Within r²SCAN+rVV10 on rescaled PBEsol geometries, the Ti-ended (111) surface of TiN (Fm-3m) (unreconstructed) (remark: not checked against measurements) is found to have a specific surface energy (chemical potentials midway between the pure elements' limits) of 4.32 J/m^2. an unsupported (100) nanosheet comprising 8 cationic layers of t-HfO2 (P42/nmc) (indexing cell: 3.6 × 3.6 × 5.2 Å, surface substitution: O → 2 F, count on each face: 1 per 37 Å² cell) was studied in HSE06 on r²SCAN+rVV10 geometries (remark: not checked against measurements; it may have no barrier to the lower form; only metastable), where its specific surface energy (mean of both faces, relative to the crystal and free HF and H2O at 0 K) equals 0.25 J/m^2 and its absolute electrostatic potential energy difference between the vacuum regions on either side of the slab equals 0.00 eV. a free-standing (011) film of 8 cation layers cut from monoclinic (P21/c) Hf0.5Zr0.5O2 (Hf and Zr in alternate planes, with 3 × (O added as a peroxide) on each face per 38 Å² cell) was studied in one-shot HSE06 on r²SCAN+rVV10 orbitals and geometries (remark: not checked against measurements), where its specific surface energy (mean of both faces, relative to the crystal and free O2 at 0 K) equals 2.46 J/m^2, its energy with respect to the bulk monoclinic (P21/c) phase and isolated O2 at 0 K equals 722.1 meV per cation, its peroxide formation energy per added O, referenced to the clean slab and O2 (negative = exothermic) equals 0.716 eV and its IP − IP_bare (each from the bulk valence band edge and averaged over both faces) equals 1.77 eV. a free-standing θ-Al2O3(-201) slab (C2/m) with 6 cation layers (hkl for a 11.8 × 2.9 × 5.6 Å cell, 2×1 in-plane cell, +2 H2O per face per 41 Å²) was studied in r²SCAN+rVV10 (remark: this method missed its lab check), where its specific surface energy (mean of both faces, relative to the crystal and free H2O at 0 K) equals 0.03 J/m^2 and its ΔE_ads per H2O vs. the bare slab (exothermic if negative) equals -2.047 eV. Within r²SCAN+rVV10, a freestanding (100)-oriented nonpolar Pbcn ZrO2 thin film with a thickness of 6 cation layers (planes indexed using lattice constants 5.0, 5.6, 5.2 Å, after adsorption of 1 HF on each face of the 29 Å² cell) (remark: not checked against measurements; the Pbcn crystal isn't quite a minimum) is found to have a specific surface energy (mean of both faces, relative to the crystal and free HF at 0 K) of 0.66 J/m^2 and an energy with respect to the bulk monoclinic (P21/c) phase and isolated HF at 0 K of 342.0 meV per cation. Within LDA on r²SCAN+rVV10 geometries, the 6-cation-layer rutile (P42/mnm) TiO2(101) slab in vacuum (2×1 lateral cell, per face 1 × 3 O taken out and 1 × 2 N put in their place, per 50 Å² cell) (remark: not checked against measurements) is found to have a specific surface energy (mean of both faces, relative to the crystal and free NH3 and H2O at 0 K) of 2.35 J/m^2, a ΔE_rxn for the bare film reacting with NH3 to release H2O, per 3 O exchanged for 2 N (negative = exothermic) of 3.082 eV and an absolute electrostatic potential energy difference between the vacuum regions on either side of the slab of 0.00 eV.